Computed values

With r²SCAN+rVV10, we obtain for ZrSnW2N6 (No. 146) a cell volume per atom of 11.7 A^3/atom. With a learned potential, on a structure that the potential relaxed and DFT didn't, we obtain for Ni3BeP2 (No. 26) a V_MLIP (MLIP-relaxed geometry, not DFT-relaxed) of 10.86 A^3/atom, an E_f (MLIP energy and geometry, not DFT-relaxed) of -0.354 eV per atom and an energy relative to competing phases from a machine-learning potential, on a geometry optimized with the potential but not with DFT of 141 meV per atom.